Computed values

Within LDA, ZnGePAs (space group R3m, #160) (-1% (0001) biaxial strain) is found to have an atomic volume of 20.4 A^3/atom.
Within PET-OMat-S (machine-learned potential), GeTeO₄ (space group Cmmm, #65) is found to have an atomic volume of 12.3 A^3/atom.
Sr₂ZrSnO₆ (space group Pmm2, #25) was studied in MACE-MPA-0 (machine-learned potential), where its atomic volume equals 14.3 A^3/atom.
Within MACE-MPA-0 (machine-learned potential), LaAlTa₂O₈ (space group P2, #3) is found to have an atomic volume of 12.4 A^3/atom.